vdW-DF-C09 run on PbSrTiSnO₆ in P4/mmm, lattice fixed to that of PbSrZrSnO₆ finished: me* = 0.28 m₀
DFT (LDA) run on SnSiO₄ in I-4m2 finished: me* = 0.32 m₀
DFT-PBEsol run on MgZn4O5 in I-4, -2% biaxial strain in the (001) plane finished: me* = 0.19 m₀
non-SCC DFTB+LJ (tight binding) run on molybdenum disulphide, freestanding sheet finished: me* = 0.59 m₀
DFT-PBE run on InGaAl₂O₆ in R3 finished: me* = 0.31 m₀
DFT-PBE run on Na₂MgSi₂O₆ in R-3 finished: me* = 0.43 m₀
MS2 run on Hf3ZrO8 in P-4m2, +1.2% biaxial strain in the (001) plane finished: me* = 0.93 m₀
DFT-PBE run on 21R-silicon carbide, ε_biax = +0.8% in the (0001) plane finished: me* = 0.45 m₀ [experiment: unstrained SiC (phase not stated): electron mass 0.6 m_e (mean value)]
GLLB-SC run on GeSi₃O₈ in C2, +1% biaxial strain parallel to (001), zero out-of-plane strain finished: me* = 0.73 m₀
DFT-PBEsol run on In6TeS5, sheet finished: me* = 0.22 m₀
DFT-PBE run on Mo2S3Te, sheet, +3% biaxial strain in its plane finished: me* = 0.43 m₀
DFT-PBEsol run on Mg₂CdZn₅Se₈ in R3m finished: me* = 0.11 m₀